According to HSE06, the (101) face of tetragonal HfTaAg (P4/nmm) (t_film = 12.8 Å) has a theoretical band gap of 0.0 eV.

According to HSE06, the (100) face of tetragonal GaAl4As3Sb2 (I-4m2) (t_film = 4.2 Å) has a theoretical band gap of 2.0 eV.

According to r²SCAN+D3(BJ), a sheet of BiSbS2I2 (Pmn21) (2 layers) has a theoretical band gap of 1.9 eV.

At the HSE06+D3(BJ) level, monoclinic LuScCl4Br2 (C2) shows a theoretical band gap of 4.9 eV.

According to HSE06, a (110)-oriented slab of Rb3Bi (thickness: approx. 10 Å) (remark: doubtful) has a theoretical band gap of 0.2 eV.

At the HSE03 level, the (11-20) surface of Cs2PtF6 (P-3m1) (6.2 Å film) shows a theoretical band gap of 4.6 eV.

At the HSE06 level, the (10-11) face of rhombohedral Ba2Au3 (R-3m) (t_film = 12.2 Å) shows a theoretical band gap of 0.0 eV.

At the HSE06 level, Cs2OsO2F4 (C2/m) shows a theoretical band gap of 3.2 eV.

According to HSE06, the (11-20) face of rhombohedral Sr2CuSi (R3m) (t_film = 4.2 Å) has a theoretical band gap of 0.0 eV.

At the PBEsol level, the (100) face of monoclinic ScAlGe (C2/m) (t_film = 4.1 Å) shows a theoretical band gap of 0.0 eV.

At the HSE06 level, the (110) face of monoclinic Pb4SnSSe4 (C2/m) (t_film = 8.1 Å) shows a theoretical band gap of 1.6 eV.

At the HSE03 level, the (10-11) face of rhombohedral Sc4HfN4 (R-3m) (t_film = 11.0 Å) shows a theoretical band gap of 0.0 eV.